We ran a mean-field microkinetic model on RPBE//rev-vdW-DF2 (worse than guessing on published processes) on thermal AB-cycle ALD of NbSi2 (A = Nb(CH3)3Cl2, B = SiH4) on Si-terminated NbSi2(10-12) (doses: 10 Pa for 2 s then 100 Pa for 10 s, with 5 s purges) (remark: this model missed its lab check; the model has no sink for the precursor's carbon, so any that stays limits growth; some by-products' volatility is assumed; saturation is unsure, as dense layers rebuild the surface; no growth of NbSi2; that may be false, as this functional puts deposition too far uphill) and found that its net Nb gain per ALD cycle at a substrate temperature of 400 °C is 0.00 atoms/nm² and its net Si gain per ALD cycle at a substrate temperature of 400 °C is 0.00 atoms/nm².